| Formula | Case | Theory | Remark | on-site IFC of V (isotropic) [eV/Å²] |
|---|---|---|---|---|
| cubic diamond (carbon) | vanadium on a lattice site, charge -1, 2 unpaired electrons | HSE06 | from a small supercell, whose images affect the defect strongly | 38.7 |